DFT results

crystal & symmetry & theory & density of states within about 0.2 eV of the Fermi level [states/eV per atom] \\
\hline
HfPd$_4$Al$_3$ & No. 166 & DFT-PBEsol & 0.471 \\